formula  space group  theory  result
CdInGaGeN4  I-4  MACE-MPA-0+D3(BJ) (machine-learned potential)  GH 63.65 GPa; polycrystalline Young's modulus (Hill) 167.5 GPa; highest phonon frequency at q = 0 for the cell used in the calculation 695.2 cm-1; formation energy referenced to the I-42m phases of CdIn2GeN4 and CdGa2GeN4 -15.19 meV atom⁻¹; Poisson's ratio (Voigt–Reuss–Hill average) 0.316; longitudinal sound speed in the polycrystalline material 5.966 km s⁻¹
FeCoNi3  Cmcm  BEEF-vdW  net spin moment 1.2 Bohr magnetons per atom